Compound  Symmetry  Method  Zr-site bond length averaged over the 6 nearest neighbours [Å]
Zr4S5Te3  Pm, no. 6  r²SCAN+D3(BJ)  2.691
Sn3ZrS4Se4  P2/m, no. 10  r²SCAN+D3(BJ)  2.660
ZrGeO4  C2/m  r2SCAN  2.107
ZrNb4N5  C2/m, no. 12  r2SCAN  2.225
ZrCr2MnO8  Cm, no. 8  r2SCAN  2.062
ZrPtS3Se  Pm, no. 6  r²SCAN+rVV10  2.587
HfZr2CrC4  C2/m, no. 12  r2SCAN  2.323
ZrGa2F8  C2/m, no. 12  HSE06  2.017